First-principles data

rhombohedral Y₅AsTe₄ (R3̄m), (101̄7) slab / r²SCAN+rVV10 / surface energy 0.80 J/m²
tetragonal ZnIn₂SnSb₄ (I4̄2m), K interstitial / a hydrogen-like model (on r²SCAN's band mass) (remark: a hydrogen-like estimate) / defect's donor level, below the conduction-band bottom 0.00 eV / defect's deepest level, from the nearer band edge 0.00 eV
ullmannite-type NiSbSe, (201) slab, NSP calculation / DFT (r2SCAN) / work function 4.73 eV
YP3O9 (Cc) / DD-RSH-CAM with spin-orbit coupling / calculated excess of the least direct gap over the band gap by DD-RSH-CAM 0.05 eV